Computed values

| Compound | Symmetry | Theory | Result |
|---|---|---|---|
| TiVSn2O8 | Immm | MS-B86bl | net magnetic moment 0.1 μB/atom |
| TaNiCo4 | F-43m | PET-OMat-S (machine-learned potential) | shear modulus (Hill average) 75.68 GPa; Young's modulus (Hill average) 199.7 GPa; elastic constant C11 277.4 GPa; elastic constant C12 138.0 GPa; elastic constant C44 79.96 GPa; Poisson's ratio (Hill average) 0.320 |